crystal, space group, system, functional, remark, result
Sc2HfInC, P4/mmm, "neutral indium-on-scandium antisite defect, 30-site supercell, all Δμ = 0 relative to the elemental phases", PBEsol, -, defect formation energy 2.4 eV
Sc6C2Bi3, I4/mmm, "(101) surface, 8.7 Å film", r2SCAN+SOC, doubtful: it includes the strain energy of another functional's geometry, surface energy 1.0 J/m2
Ba5SnS6, C2/m, "(010) surface, t_film = 6.6 Å", r²SCAN, -, surface energy 0.8 J/m2
Sc5Fe2Cu, Fmmm, "Ag substituting for Cu, 1 in 4", r²SCAN, -, lattice constant a 9.533 Å; lattice constant b 9.543 Å; lattice constant c 13.28 Å; mean distance from the doped site to its 8 nearest neighbours 2.953 Å; change in volume per atom 1.155 %
InGaO3, Cmc21, -, PBEsol+D3(BJ), doubtful: it relaxed to a cell whose proportions differ from the given one's by over 8%, energy of formation -1.7 eV/atom
TaNbWCo9, Amm2, "neutral tantalum-on-cobalt antisite defect (next to 8 Co, 2 Nb, 1 Ta and 1 W), 24-site supercell, all Δμ = 0 relative to the elemental phases", HSE06, doubtful: it includes the strain energy of another functional's geometry, defect formation energy 0.9 eV
CaLa2Ir, -, "thin (11-20)-oriented layer, approximately 8 Å thick, indexed in the ordered unit cell, with Y on the outermost Ca sites", PBEsol, -, spin polarisation near the Fermi level 15.50 %
Hf4Al2S, P-1, -, PET-OMAD-S (machine-learned potential), doubtful: it relaxed to a cell whose proportions differ from the given one's by over 8%, volume 19 Å³/atom